* Mo₂O₈PbSr (I-4, No. 82): PET-OMAD-S (machine-learned potential) v_t (polycrystal) 2.196 km s⁻¹, elastic Debye temperature θ_D 300.0 K
* SnSi3 (P-4m2), -1.6% uniaxial strain along [100]: PBEsol v_t (polycrystal) 3.581 km s⁻¹, elastic Debye temperature θ_D 416.4 K
* Cr₃V (Fm-3m, No. 225): PBEsol v_t (polycrystal) 3.800 km s⁻¹, elastic Debye temperature θ_D 561.2 K
* Al₂AsSb (P-4m2, No. 115): PBEsol v_t (polycrystal) 2.881 km s⁻¹, elastic Debye temperature θ_D 322.3 K
* B₂PSb (R3m, No. 160), +1.5% uniaxial strain along [0001]: PBEsol v_t (polycrystal) 4.691 km s⁻¹, elastic Debye temperature θ_D 625.7 K
* Ba₄Se₃Te (Pm-3m, No. 221): PET-OMAD-S (machine-learned potential) v_t (polycrystal) 1.933 km s⁻¹, elastic Debye temperature θ_D 192.1 K
* CaGeLi₂O₄ (I-42m, No. 121), +3% biaxial strain in the (001) plane: PBEsol v_t (polycrystal) 3.694 km s⁻¹, elastic Debye temperature θ_D 549.0 K
* K₄SeTe (P4/mmm, No. 123): PBEsol v_t (polycrystal) 1.760 km s⁻¹, elastic Debye temperature θ_D 170.3 K
* CdMgO₂ (P4/mmm, No. 123): PET-OMAD-S (machine-learned potential) v_t (polycrystal) 3.401 km s⁻¹, elastic Debye temperature θ_D 500.1 K
* AlGaInP₃ (P3m1, No. 156): PBEsol v_t (polycrystal) 3.303 km s⁻¹, elastic Debye temperature θ_D 391.1 K
* Ga3AlP4 (R3m): PBEsol v_t (polycrystal) 3.722 km s⁻¹, elastic Debye temperature θ_D 451.9 K
* CaGe₄Mg₇ (P-43m, No. 215): PET-OMAD-S (machine-learned potential) v_t (polycrystal) 3.232 km s⁻¹, elastic Debye temperature θ_D 377.4 K
* AgPb (P4/mmm): PBEsol v_t (polycrystal) 0.810 km s⁻¹, elastic Debye temperature θ_D 96.76 K
* Al₂As₂GaSb (I-4m2, No. 119): PBEsol v_t (polycrystal) 2.845 km s⁻¹, elastic Debye temperature θ_D 322.5 K
* B2NP (Amm2): PBE+D3 v_t (polycrystal) 5.493 km s⁻¹, elastic Debye temperature θ_D 826.7 K
* Al₂NiRu (Fm-3m, No. 225): PET-OMAD-S (machine-learned potential) v_t (polycrystal) 3.551 km s⁻¹, elastic Debye temperature θ_D 509.4 K
* Fe3Ag (Pm-3m): MACE-MPA-0 (machine-learned potential) v_t (polycrystal) 2.429 km s⁻¹, elastic Debye temperature θ_D 341.9 K
* Al3PAs2 (I-4m2): PBEsol v_t (polycrystal) 3.554 km s⁻¹, elastic Debye temperature θ_D 419.9 K
* AsB₂Sb (P-4m2, No. 115): PBEsol v_t (polycrystal) 4.214 km s⁻¹, elastic Debye temperature θ_D 551.9 K
* CsI₄K₃ (Pm-3m, No. 221): PET-OMAD-S (machine-learned potential) v_t (polycrystal) 1.216 km s⁻¹, elastic Debye temperature θ_D 112.3 K
* AlC₂Hf (P-6m2, No. 187): PBEsol v_t (polycrystal) 2.938 km s⁻¹, elastic Debye temperature θ_D 415.9 K
* Pb₄S₃Se (Pm-3m, No. 221): PBEsol v_t (polycrystal) 1.997 km s⁻¹, elastic Debye temperature θ_D 222.0 K
* AlInP₂ (P3m1, No. 156): PBEsol v_t (polycrystal) 3.157 km s⁻¹, elastic Debye temperature θ_D 369.8 K
* CdTe₂Zn (P-4m2, No. 115): PBEsol v_t (polycrystal) 1.759 km s⁻¹, elastic Debye temperature θ_D 186.9 K